- hexagonal SrPd₃In₂ intermetallic [P6/mmm], (10-11) face: r2SCAN surface energy 1.11 J/m²
- OsGa3 [P42/mnm], (001) surface: r2SCAN+rVV10 (remark: may be polar) surface energy 1.86 J/m²
- Cu3Au-type PaIr₃ (110) surface: r2SCAN surface energy 2.56 J/m²
- hexagonal BaIr₃Ga₂ intermetallic [P6/mmm], (11-21) face: r2SCAN surface energy 1.29 J/m²
- Hf2In [I4/mcm], (103) surface: r2SCAN+rVV10 surface energy 1.82 J/m²
- cubic WMo₃ intermetallic [Fm-3m], (331) face: LDA surface energy 3.55 J/m²
- orthorhombic niobium sulfide (Nb₁₄S₅) [Pnma], (100) face: r2SCAN+rVV10 surface energy 2.00 J/m²
- orthorhombic BaAg₂SiS₄ (010) surface [I222]: r2SCAN+rVV10 surface energy 0.50 J/m²
- ScMg2Pt [Fm-3m], (210) surface: r2SCAN (remark: perhaps lowered by a distortion) surface energy 0.96 J/m²
- monoclinic calcium aluminum nitride (Ca₃AlN₃) [P2₁/c], (011) face: r2SCAN+rVV10 surface energy 1.39 J/m²
- orthorhombic Cu₂CdGeSeS₃ (010) surface [Pmn2₁]: r2SCAN surface energy 0.24 J/m²
- cubic Ti₃W₁₃ intermetallic [Pm-3m], (110) face: r2SCAN surface energy 3.22 J/m²